{"compound": "monoclinic ZnPSeS2", "space_group": "C2/m, no. 12", "method": "PET-OMAD-S+D3(BJ) (machine-learned potential)", "bulk modulus [GPa]": 43}
{"compound": "monoclinic Y5ScSiSe3S2", "space_group": "Cm, no. 8", "method": "PET-MAD-S 1.6 (machine-learned potential)", "bulk modulus [GPa]": 76}
{"compound": "rhombohedral Fe-Co-Ni compound FeCo4Ni3", "space_group": "R3m, no. 160", "method": "MACE-MPA-0 (machine-learned potential)", "bulk modulus [GPa]": 190}
{"compound": "monoclinic NbMo3W2CN5", "space_group": "Pm, no. 6", "method": "PET-MAD-S 1.6 (machine-learned potential)", "bulk modulus [GPa]": 283}
{"compound": "tetragonal Hf-Mo-Al compound Hf6MoAl", "space_group": "I4/mmm, no. 139", "method": "MACE-MPA-0 (machine-learned potential)", "bulk modulus [GPa]": 126}
{"compound": "CdCoO2", "space_group": "P4/mmm", "method": "PET-OMat-S (machine-learned potential)", "bulk modulus [GPa]": 143}
{"compound": "orthorhombic ordered Cs0.25Rb0.75BrF", "space_group": "Amm2, no. 38", "method": "hybrid DFT (HSE06)", "bulk modulus [GPa]": 18}
{"compound": "tetragonal rubidium sodium mercury fluoride Rb2NaHgF6", "space_group": "I4/m, no. 87", "method": "DFT (PBEsol)", "bulk modulus [GPa]": 37}
{"compound": "tetragonal Na2Fe2OSe2", "space_group": "I4/mmm, no. 139", "method": "DFT (PBEsol)", "bulk modulus [GPa]": 48}
{"compound": "Fe5Ir", "space_group": "Cmmm", "method": "SevenNet-l3i5 (machine-learned potential)", "bulk modulus [GPa]": 152}
{"compound": "rhombohedral tantalum vanadium nitride Ta2VN3", "space_group": "R32, no. 155", "method": "hybrid DFT (HSE06)", "bulk modulus [GPa]": 369}
{"compound": "orthorhombic Nb-Pd compound NbPd2", "space_group": "Fmmm, no. 69", "method": "DFT (r2SCAN)", "bulk modulus [GPa]": 208}
{"compound": "Sr4SSe3", "space_group": "P2/c", "method": "DFT (PBEsol)", "bulk modulus [GPa]": 47}
{"compound": "CaPd4In2Sn", "space_group": "R-3m", "method": "PET-OMat-S (machine-learned potential)", "bulk modulus [GPa]": 88}
{"compound": "tetragonal Rh-Pt-Zn compound Rh4Pt5Zn", "space_group": "P4/mmm, no. 123", "method": "MACE-MPA-0 (machine-learned potential)", "bulk modulus [GPa]": 233}
{"compound": "ScCo2Sn", "space_group": "P4/mmm", "method": "MACE-MPA-0 (machine-learned potential)", "bulk modulus [GPa]": 118}